Simulation summary

| crystal | space group | theory | nearest-neighbour K–Cl distance [Å] | nearest-neighbour Fr–Cl distance [Å] |
|---|---|---|---|---|
| KFr4Cl5 | Immm, No. 71 | r²SCAN+rVV10 | 3.18 | 3.45 |